First-principles data

Formula; Space group; Case; Functional; Sb isomer shift δ (vs. InSb) [mm/s]; Mössbauer quadrupole coupling of antimony [mm/s]; EFG tensor eigenvalue V_zz for Sb [×10²¹ V/m²]; Electric field gradient asymmetry η at the antimony nucleus
CrNiSb2; P-3m1, no. 164; recoil-free γ-ray resonance absorption by antimony-121; r²SCAN; 0.51; -3.75; 8.55; 0.00
Rh4Sb3Te5; R3, no. 146; recoil-free γ-ray resonance absorption by antimony-121; r²SCAN; -0.63; -12.54; 28.6; 0.08
PPd8Sb2; C2/m, no. 12; recoil-free γ-ray resonance absorption by antimony-121; r²SCAN; 1.71; -2.31; 5.27; 0.74
As3SbTe4Y8; R-3m, no. 166; recoil-free γ-ray resonance absorption by antimony-121; r²SCAN+rVV10; 1.69; -0.49; 1.11; 0.00
Br12La7Sb; R-3, no. 148; recoil-free γ-ray resonance absorption by antimony-121; r²SCAN+rVV10; 1.21; -0.49; 1.11; 0.00
Fr4K2BiSb; P-6m2; 121Sb Mössbauer spectrum; r²SCAN+rVV10; 0.66; -0.91; 2.08; 0.00
Au4Sb2Sr3; C2/m, no. 12; recoil-free γ-ray resonance absorption by antimony-121; r²SCAN+rVV10; 1.05; 9.03; -20.6; 0.34
Ge2SbTe4; C2/m, no. 12; recoil-free γ-ray resonance absorption by antimony-121; r²SCAN+rVV10; -5.35; -2.30; 5.24; 0.82